Simulation summary

[r2SCAN] NiCu2Zn (No. 123) (remark: metallic, and in good metals electrons carry most of the heat): electronic thermal conductivity from the Wiedemann–Franz law at 300 K = 180 W/mK, ratio of bulk modulus to shear modulus = 2.40, P-wave velocity VP = 5.36 km s⁻¹, transverse speed of sound = 2.77 km s⁻¹, Debye sound velocity vD = 3.10 km s⁻¹, characteristic Debye temperature Θ = 409 K, minimum phonon thermal conductivity = 1.2 W/mK
[r2SCAN+rVV10] SrLa5Te6 (No. 12): bare plasma frequency ωpl = 3.65 eV, root-mean-square Fermi velocity = 5.43 ×10⁵ m/s, interconnect figure of merit ρλ = 21.1 ×10⁻¹⁶ Ω m², smallest intraband plasma frequency = 3.39 eV, maximum plasma energy ħω_p = 3.93 eV, product of resistivity and electron mean free path along the most favourable axis = 18.6 ×10⁻¹⁶ Ω m²